First-principles data

Crystal  Space group  Case  Functional  Formation enthalpy [eV/atom]  measured
CrS  Cmcm  -  r2SCAN+rVV10  -0.82  CrS (phase not stated): formation enthalpy = -155.7 kJ/mol (298 K)
CoTcO3  C2/c  -  r²SCAN  -1.41  -
FrFeF3  C2221  -  r2SCAN+U  -2.71  -
Cs2PaF7  C2/c  -  r²SCAN  -3.77  -
Bi2Fe2Al2O9  Pbam  -  r²SCAN  -2.08  -
Ti3SeBr7  P3m1  -  r2SCAN+rVV10  -1.45  -
NaScPt2Cd4  P4/mmm  -  r²SCAN  -0.40  -
Ca2NI  R-3m  -  PBE  -1.17  -
Pt2CuGa  I4/mmm  -  r²SCAN  -0.52  -
Sc3Al2N4  R-3m  -  r²SCAN  -1.69  -
TlScTe2  R-3m  -  HSE06  -1.08  -
HfZrIr  I4mm  -  r²SCAN  -0.69  -
AgBiF4  P-6  -  HSE06  -2.00  -
YIrPtSi2  P4/nmm  -  r²SCAN  -1.20  -
LiSr2Be2AlO6  P-3m1  -  r²SCAN  -2.84  -
LiTiAu2Sn2  P-4m2  ISPIN = 1  r²SCAN  -0.42  -
LiMnGaAs2  P-4m2  -  r²SCAN  -0.50  -
Gd3Au3Sb4  I-43d  -  r2SCAN+rVV10  -0.93  -
UPtSn  F-43m  -  r²SCAN  -0.77  -
YbCuAs  P63/mmc  ISPIN = 1  r²SCAN  -0.96  -
TbThN2F  P3m1  -  r²SCAN  -2.52  -
CsCl-type LaCd  -  -  r²SCAN  -0.37  -
Br2O5  P21/c  -  r2SCAN+rVV10  0.32  -
ZrTaAs  I4/mmm  -  r²SCAN  -0.86  -
NaAlH4  I41/amd  -  r²SCAN  -0.16  NaAlH4 (I41/a): formation enthalpy = -27 kcal/mol (298 K, crystalline)
chalcopyrite LiGaTe2  I-42d  -  PBE  -0.63  -
LaScSe3  Pnma  -  r2SCANh  -2.21  -
NiMnO3  Pm-3m  -  r²SCAN  -0.86  -
KAuTe  R32  -  r²SCAN  -0.75  -
Zr2BSe  P63/mmc  no spin  PBE  -1.10  -
ScNiSi2  Immm  -  r²SCAN  -0.75  -
Hg3SeS2  C2  -  r2SCAN+D4  -0.25  -